Calculated properties

Calculations on the gas-phase reaction [Mg(OtBu)2]2 → 2 Mg(OtBu)2 with a collision-limit estimate on ωB97M(2)//PBE0-D3(BJ) (remark: not checked against measurements) yield a log10 of an upper bound on the high-pressure rate constant in s⁻¹ (200 °C) of -13.2, a log10 of an upper bound on the high-pressure rate constant in s⁻¹ (300 °C) of -7.4 and a log10 of an upper bound on the high-pressure rate constant in s⁻¹ (400 °C) of -3.4.